DFT results

Compound  Case  Method  Remark  Adsorbate-induced vacuum level shift relative to the adsorbate-free surface [eV]
α-cristobalite SiO2(101) surface with 4.9 single silanol groups per nm²  adsorbed product of the step O-Ru(C5H5)* + O3 → O-Ru(C5H5O3)* (earlier: RuCp2 binds at O-H and loses Cp as CpH), adsorbed at a surface density of 0.61 × 10¹⁴ per cm²  r2SCAN on r2SCAN+rVV10 geometries  the product may have lower forms  -0.13